DFT results

Rh(CO)2 adsorbed on O-precovered Rh(111) with 9.9 O atoms per nm², 1.01 nm² cell by r2SCAN+rVV10//rev-vdW-DF2 (remark: the same calculation in rev-vdW-DF2 missed its lab check on clean surfaces; a ligand is bound by another atom than usual; the search may have missed a lower arrangement of the layer; the slab's lower magnetic state isn't used) -> change in adsorption energy from the clean surface (positive if weaker) 1.15 eV
hydroxylated α-cristobalite SiO2(101) with 4.9 single silanols per nm², reaction O-Co(C5H5)* + H2 → O-CoH* + CpH (co-reactant's ligand exchange; following O-H* + CoCp2 → O-Co(C5H5)* + CpH; the grafted Co is bonded to one O and one OH of the surface), 1.63 nm² cell by HSE06-D3(BJ)//r2SCAN+rVV10 (remark: not checked against measurements; the reference surface isn't in its lowest form) -> desorption energy of the gaseous product 0.46 eV